Computed values

r2SCAN run on Nb-doped β-Ga2O3 (C2/m, 2.5% of Ga sites substituted, 9.5×10²⁰ cm⁻³), periodic array of neutral dopants, site beside 6 O, at the undoped r2SCAN lattice, site symmetry m, no spin-orbit coupling (remark: not checked against measurements; the band is ill-defined, so it's taken as rigid; dopant states pin the Fermi level, so the carrier count is an estimate) finished: ε_F − ε_c = 0.754 eV
DD-PBE0 on HSE06 geometries run on β-trisilicon tetranitride, C at the N position (C_N), charge 0, spin 1/2, on the N site with 3 Si at a mean 1.73 Å, about C3h symmetry, nucleus: Si with 3 N at 1.73 to 1.74 Å and 1 C at 1.81 Å, 1.81 Å from the atom with the most spin, mean of 3 alike finished: local spin population from Voronoi analysis = 0.018 electrons
r2SCAN+rVV10 on rescaled rev-vdW-DF2 geometries run on substitutional O at the Rh site 2.3 Å below the Al/Rh-terminated RhAl(110) surface, O relaxes off the site (remark: the same calculation in rev-vdW-DF2 missed its lab check on pure metals; metastable, as the impurity lies over 1 eV lower away from the site; reference state: run without spin, though it may be magnetic) finished: segregation energy relative to the equivalent site 4.3 Å below the surface (negative if this site is favored) = -0.50 eV
r2SCAN run on interstitial H in amorphous InGaZnO4 (cooled at 3 K/ps), charge +1, as a hydroxyl whose O is bonded to Zn at 2.13 Å, In at 2.21 Å, In at 2.49 Å, with the next O 2.15 Å from H (remark: a learned potential made the glass; this method's wavenumbers just missed their lab check) finished: harmonic O-H stretching frequency = 3669 cm⁻¹, bond length d(O-H) = 0.970 Å, net Bader charge of H = 0.57 e